Calculations on the band of the Mo-O stretch of O bonded to Mo and Si (one mode per cell) at the reacting site after the step MoO2Cl2 → MoO2Cl* + Cl* on bare Si(100), with buckled dimers (p(2×2)) (1.2 nm² cell) with DFT (PBEsol) (remark: not checked against measurements; the product may have lower forms) yield an infrared intensity (per cell, field normal to the surface) of 0.4 km/mol. With r²SCAN with HSE06 band edges, we obtain for a substitutional iridium impurity at the zinc site in inverse spinel zinc orthostannate (space group P4_122) (lattice site of multiplicity 4 and Wyckoff letter a, bonded to 6 O, bond lengths averaging 2.13 Å) (remark: such peaks were too low in GaN) an emission peak if radiative (electron capture at charge +2) of 1.11 eV. With RPBE on rescaled r²SCAN geometries, we obtain for S at a vacancy trap on the Mo sublattice of orthorhombic molybdenum mononitride (space group Pnma) (S coordinated by 5 Mo and 4 N, host N displaced from the lattice sites) (remark: not checked against measurements; the small cell strains the interstitial, raising its energy) a binding energy of interstitial S to the vacancy (positive if they attract, without zero-point energy) of 1.25 eV and a binding energy of interstitial S to the vacancy (positive if they attract, with zero-point energy from r2SCAN) of 1.26 eV. With RPBE//r²SCAN+rVV10, we obtain for the reaction SrBr* + F* + HBr(g) → SrBr2* + HF(g) at a top Sr atom (originally bonded to 7 F) on SrF2(111) (1.29 nm² cell) (remark: not checked against measurements; a state may be metastable) a reaction energy of the ligand's uptake of 0.07 eV. Calculations on the etch step *Zn + *OH + HF(g) → *Zn-F + H2O(g) (HF turning OH into H2O) on hydroxylated wurtzite ZnO(10-10), with 3.0 terminal OH, 3.0 bridging OH and 3.0 H2O per nm² (1.34 nm² cell) with transition-state theory on RPBE//r²SCAN+rVV10 (remark: not checked against measurements) yield a log10 of the rate constant of crossing the barrier in s⁻¹ (from the adsorbed state, 25 °C) of 7.5, a log10 of the rate constant of crossing the barrier in s⁻¹ (from the adsorbed state, 250 °C) of 9.7 and a log10 of the rate constant of crossing the barrier in s⁻¹ (from the adsorbed state, 600 °C) of 10.8. With optB88-vdW//rev-vdW-DF2, we obtain for the reaction 5 MoO2Cl2(g) + 18 SiH3N(CH3)2(g) → Mo5Si3(s) + 18 HN(CH3)2(g) + 5 SiCl2(g) + 10 SiO(g) + 18 H2(g) (remark: this method missed its lab check, putting depositions too far uphill) an electronic reaction energy of 17.66 eV, a reaction free energy with each gas at 1 bar (200 °C) of 0.56 eV, a reaction free energy with each gas at 1 bar (300 °C) of -2.96 eV and a reaction free energy with each gas at 1 bar (400 °C) of -6.47 eV. With rev-vdW-DF2, we obtain for the reaction Ru(CO)4* → Ru(CO)3* + CO* on Ru(0001) precovered with 3.9 CO per nm² (1.02 nm² cell) (remark: this method missed its lab check on clean surfaces' barriers; a ligand is bound by another atom than usual; an adsorbed state may be short-lived; the barrier may be far too high, as the top wasn't joined to the reactant; no saddle, as the path falls straight to the products) an energy of the proposed path's top above the adsorbed reactant of 0.35 eV. With r2SCAN meta-GGA, we obtain for a substitutional silver impurity at the titanium site in cubic strontium titanate a Bader charge of the Ag atom (defect charge +1) of 1.58 e, a Bader charge of the Ag atom (defect charge 0) of 1.44 e, a Bader charge of the Ag atom (defect charge -1) of 1.30 e, a Bader charge of the Ag atom (defect charge -2) of 1.06 e and a Bader charge of the Ag atom (defect charge -3) of 0.73 e. Calculations on an As atom (bonded to 1 Ga at 2.47 Å, 1 As at 2.50 Å and 1 In at 2.65 Å; 5.1 Å from the defect's centre; 0.9 Å into the In0.5Ga0.5As from the interface) at a regular As-As bond with added F (charge -1; 0.2 Å into the In0.5Ga0.5As from the interface) in a stack of As-terminated In0.5Ga0.5As(001)/Al2O3 heterostructure with HSE06 ΔSCF (remark: atoms' shifts narrowly missed their lab check; one small model of the interface; the alloy is an ordered stand-in; the passivant doesn't stay bonded at the defect) yield a core-level As 3d binding-energy shift (relative to the mean line inside the In0.5Ga0.5As without the defect) of 0.14 eV. With r²SCAN on r²SCAN+rVV10 geometries, we obtain for a W atom (bonded to 5 Cl, and to N and 2 Ta of the surface) of intact adsorbed WCl5 on clean c-TaN(100) with a distorted structure (θ = 0.65 nm⁻²) (remark: the thin slab distorts; the surface is metastable, as it has a lower form) a Bader charge of W (ground state) of 1.46 e, a Bader charge of W (with the core hole, counting its charge) of 1.08 e and an adsorbate's gain of Bader electrons with the core hole (which overstates the charge transfer) of 1.17. With HSE06 on r²SCAN geometries, we obtain for an excess Cs atom dissolved in porous OSG (SiCOH) at two methyl groups per three Si (charge state +1, averaged over cells) (remark: not checked against measurements; the glass is a bond-switching model; a saddle is unconfirmed) a barrier to migrate 10 Å from its lowest site of 0.57 eV. Calculations on the reaction chd* → cyclo[CH2CHCHCHCHCH]* + H* on Mo(110) precovered with 1.7 C6H6 per nm² (1.75 nm² cell, chd: 1,3-cyclohexadiene) with harmonic transition-state theory on r²SCAN+rVV10//rev-vdW-DF2 (remark: the same calculation in rev-vdW-DF2 missed its lab check on clean surfaces' barriers; may be too fast, as any rise to the separated fragments isn't counted) yield a log10 of the forward rate constant in s⁻¹ (200 °C) of 10.3, a log10 of the forward rate constant in s⁻¹ (300 °C) of 10.8 and a log10 of the forward rate constant in s⁻¹ (400 °C) of 11.2. Calculations on an O atom (neighbours Ga at 1.88 Å (which has 4 O), Ga at 2.01 Å (5 O), In at 2.13 Å (5 O), In at 2.48 Å (5 O); 3.34 Å from the defect) at an O vacancy holding one H (charge +1; as H on metal; the missing O was bonded to 1 In, 1 Ga and 2 Zn; nearest metals In at 2.0 Å, Zn at 2.1 Å, Zn at 2.3 Å, Ga at 2.5 Å and In at 3.6 Å) in amorphous mixed oxide of indium, gallium and zinc in the atomic proportions 3:2:1 with LAK on r²SCAN geometries (remark: such values missed their lab check; a learned potential made the glass; includes a lasting rearrangement of the glass) yield a quadrupole coupling C_Q of ¹⁷O of 2.83 MHz and a field-gradient asymmetry η of 0.74. Calculations on the O interstitial near the interface between HfO2/SiO2 and Si0.75Ge0.25(001) strained to Si (0.0 Å into the Si0.75Ge0.25 from interface 1, the upper (001) face of Si0.75Ge0.25 against SiO2, bonded to 2 Si at charge 0, bonded to 2 Si at charge -2) with TASK (remark: one site in one model; its rebonding leaves an atom further out short of a bond; the defect moves or rebonds away from this site; not converged with the cell's size; the same calculation in HSE06 missed its lab check) yield an effective correlation energy U (charge -1) of -2.50 eV. Calculations on Ca on Y's site next to N on O's site in cubic Y2O3 (space group Ia-3) (charge -1, spin 1/2, on the Y site with 6 O at a mean 2.28 Å, about C1 symmetry, nucleus: Y with 5 O at 2.25 to 2.37 Å and 1 N at 2.30 Å, 2.3 Å from the atom with the most spin) with HSE06 hybrid DFT (remark: the isotropic part lacks core polarization) yield an isotropic ⁸⁹Y hyperfine coupling a of 7.79 MHz and an axial ⁸⁹Y hyperfine coupling b (A∥ = a + 2b) of -0.43 MHz. With r²SCAN on HSE06 geometries, we obtain for the indium–vacancy complex (In_Ge–Va_Ge) in diamond-cubic germanium (at the measured lattice, charge -2, spin 1/2, about C2h symmetry, nucleus: Ge with 4 Ge at 2.44 to 2.45 Å, 4.13 Å from the atom with the most spin, mean of 4 alike, the lower in isotropic coupling's size of 2 such) (remark: probably depends on the cell's size; sensitive to the k-mesh; the isotropic part lacks core polarization) an isotropic ⁷³Ge hyperfine coupling a of -3.45 MHz and an axial ⁷³Ge hyperfine coupling b (A∥ = a + 2b) of -1.32 MHz. With ωB97X-D3(BJ), we obtain for the gas-phase protolysis WO(NH2)2F2 + NH3 → WO(NH2)3F + HF a W-N distance (new bond in the first product) of 1.94 Å, a W-N Mayer bond order (new bond in the first product) of 1.19, a Hirshfeld charge on the W in the first product of 0.78 e, a H-F distance (new bond in the second product) of 0.93 Å and a H-F Mayer bond order (new bond in the second product) of 0.97. With r²SCAN + harmonic transition-state theory, we obtain for a regular Ge-Ge bond near the interface of GeO2 on Ge(001) (model 2) (0.0 Å into the Ge from interface 1, total charge +1, reaction: Ge-H-Ge → Ge-Ge + H on a nearby anion) (remark: one path at one site in one model; the products have a lower arrangement; only H's modes are counted; no tunnelling; not checked against measurements) a kinetic isotope effect on the reverse rate, hydrogen over deuterium (at 125 °C) of 5.2 and a kinetic isotope effect on the reverse rate, hydrogen over deuterium (at 400 °C) of 2.6. Calculations on the aluminum–copper complex (Al_Hf–Cu_i) in m-hafnium oxide (charge -1, spin 1/2, about C1 symmetry, nucleus: Hf with 7 O at 2.04 to 2.27 Å, 4.53 Å from the atom with the most spin) with r²SCAN on HSE06 geometries (remark: this charge is never the stable one) yield a net spin on the atom (in its Voronoi cell) of 0.017 electrons. Calculations on the aqueous conversion of [Fe(C2H4NO2)3] (distorted octahedral, sextet, ligand bound by 3 amine N and 3 carboxyl O) to [Fe(C2H4NO2)3] (octahedral, doublet, ligand bound by 3 amine N and 3 carboxyl O) (ligand, in any protonation state: glycinate) with r²SCAN-D4/SMD//B3LYP-D4 with no outer waters (remark: not checked against measurements) yield a standard Gibbs energy change at 25 °C of 13.7 kJ/mol. With HSE06 hybrid DFT, we obtain for the silicon–hydrogen complex (Si_Ga–H_i) in wurtzite gallium nitride (spin magnetic moments of 1 and 0 μB in charge states +1 and 0, respectively) (remark: one charge is never the lowest (negative U); the pair isn't bound at some charges; such energies were too low in their lab check) a vertical emission energy if radiative (electron capture at charge +1) of 0.63 eV, a vertical photoionization energy (electron release from charge 0) of 2.99 eV, a vertical emission energy if radiative (hole capture at charge 0) of 0.22 eV and a vertical photoionization energy (hole release from charge +1) of 2.59 eV. With optB86b-vdW on r²SCAN geometries, we obtain for a substitutional rhodium impurity at the boron site in hexagonal titanium diboride (space group P6/mmm) (chemical-potential range limited by precipitation of the pure elements or by vacancies forming spontaneously, without other compounds as competing phases) (remark: not checked against measurements; may not be converged with the cell's size) a solution energy (Ti-rich, Rh from bulk Rh) of 4.20 eV and a solution energy (B-rich, Rh from bulk Rh) of 5.84 eV. Calculations on an O atom (neighbours Ga at 1.80 Å (which has 4 O), Zn at 1.91 Å (4 O), Zn at 1.92 Å (4 O)) in amorphous Ga-Zn oxide (Ga:Zn = 1:2) (defect-free, quenched sample 5, 1 eV broadening, energy scale calibrated to ZnO's measured peak) with r²SCAN with a full core hole (remark: not checked against measurements; a learned potential made the glass) yield a peak cross-section of the O K-edge absorption (1st of 3 peaks) of 0.77 Mb, a peak cross-section of the O K-edge absorption (2nd of 3 peaks) of 0.93 Mb and a peak cross-section of the O K-edge absorption (3rd of 3 peaks) of 0.58 Mb. With rev-vdW-DF2, we obtain for the TiSi(210) slab with one Zn atom substituted at the Ti site 5.1 Å below its Si/Ti-terminated surface (axes labelled so that b < c < a) a height of Zn above the clean surface's top atoms of -5.22 Å, a displacement of Zn from the lattice site of 0.18 Å, a distance from Zn to the nearest Si of 2.46 Å, a Bader charge of Zn of 0.25 e and a largest displacement of a host atom of 0.08 Å.